Simulation summary

crystal & symmetry & case & functional & remark & result \\
\hline
Ni4Rh3 & - & film with its surfaces parallel to the (001) planes, approx. thickness: 12 Å, orientation: {100} (parent cubic basis), substitution: Ru for outermost Rh & HISS & doubtful & vacuum work function 4.56 eV \\
Al3AsGa3Sb5 & P3m1, #156 & - & r²SCAN & - & unit cell dimension a 4.300 Å; c-axis length 21.04 Å \\